Computed values

We ran HSE06 ΔSCF on r2SCAN+rVV10 geometries on a Zn atom (in HOZn; bonded to O, and to 2 O of the surface) of the adsorbed product of the step O-ZnMe* + H2O → O-Zn(OH)* + CH4 (earlier: ZnMe2 binds at O-H and loses Me as CH4) on hydroxylated wz-ZnO(0001) (5.6 μ-OH nm⁻²) (areal coverage of 0.92 per square nanometer) (remark: its lab check passed, but had no case like this; the slab has an unscreened polarization field; the slab's own field lowers the top's lines by roughly 0.2 eV against the substrate's; the product may have lower forms) and found that its core-level Zn 2p3/2 binding-energy shift (relative to the substrate's own line) is 1.22 eV.